DFT results

## orthorhombic Cd3Y6Al2In (Immm, no. 71)
PBEsol results
elastic Debye temperature: 281.3 K

## orthorhombic FrK3Cl4 (Cmmm, no. 65)
HISS+SOC results
elastic Debye temperature: 174.5 K

## cubic MgTi2Ir (Fm-3m, no. 225)
PBEsol results
elastic Debye temperature: 307.4 K

## orthorhombic ordered MoGe0.5Si1.5 (Amm2, no. 38)
PBEsol results
elastic Debye temperature: 691.0 K